The band of the C-H stretch of CH2 bonded to C and N (the lower in wavenumber of 2 such; 5 modes per cell) at the reacting site after the step N-H* + Hf(NEtMe)4 → N-Hf(NEtMe)3* + HNEtMe on (101)-oriented alpha-cristobalite SiO2 with 4.9 surface NH2 sites per nm² (1.6 nm² supercell) was studied in r2SCAN+rVV10 (remark: one of several forms of this termination; the product may have lower forms), where its avg. bond length (stretching bonds) equals 1.104 Å and its longitudinal interatomic force constant (Cartesian IFC) of the bond equals 26.5 eV/Å².
Within rev-vdW-DF2, the band of the N-H stretch of hydrogen-bonded NH bonded to two Si (the higher in wavenumber of 2 such; one mode per cell) at the reacting site after the step N-H* + SiH2I2 → N-SiH2I* + HI on β-Si3N4(0001) with 6.0 NH2 and 6.0 NH per nm² (1.5 nm² cell) (remark: the product may have lower forms) is found to have an avg. bond length (stretching bonds) of 1.037 Å.
The band of the Si-H stretch of SiH bonded to three Si (one mode per cell) at the reacting site before the step H* + Cl* → HCl(g) (at neighbouring atoms of two dimers in one row (Si-H and Ge-Cl)) on (2×1)-reconstructed Si(001) with all other surface sites left bare (2.4 nm² supercell) was studied in rev-vdW-DF2, where its avg. bond length (stretching bonds) equals 1.503 Å.
Within PBEsol, the band of the antisymmetric C-H stretch of CH2 bonded to C and S (mixed with the antisymmetric C-H stretch of CH3 bonded to C; one mode per cell) at the reacting site after the step OH* + EtSH → SEt* + H2O on OH-covered monoclinic HfO2(-111) (2.3 terminal OH nm⁻², 2.3 bridging OH nm⁻²) (1.3 nm² supercell) (remark: the product may have lower forms) is found to have an avg. bond length (stretching bonds) of 1.103 Å.
Within r2SCAN+rVV10, the band of the antisymmetric N-H stretch of hydrogen-bonded NH3 bonded to Al (3 modes per cell) on (3 NH2 + NH3)/AlN(0001) with one adsorbate atop every surface Al (1.0 nm² supercell) (remark: the slab has an unscreened polarization field) is found to have an avg. bond length (stretching bonds) of 1.025 Å, a longitudinal interatomic force constant (Cartesian IFC) of the bond of 36.1 eV/Å² and a hydrogen-bonded H···N separation of 2.05 Å.
Within rev-vdW-DF2, the band of the O-H stretch of OH bonded to two Al (the lower in wavenumber of 2 such; one mode per cell) at the reacting site before the step O-H* + SiCl4 → O-SiCl3* + HCl on hydroxylated α-Al2O3(0001), with 15.3 bridging OH per nm² (1.4 nm² cell) is found to have an avg. bond length (stretching bonds) of 0.972 Å.
The band of the O-H stretch of OH bonded to Ge (2 modes per cell) at the reacting site before the step O-H* + Hf(NMe2)4 → O-Hf(NMe2)3* + HNMe2 on Ge(100)-(2×1), with one OH and one H on each dimer, and every OH on the same side of the row (1.3 nm² cell) was studied in PBEsol, where its avg. bond length (stretching bonds) equals 0.976 Å.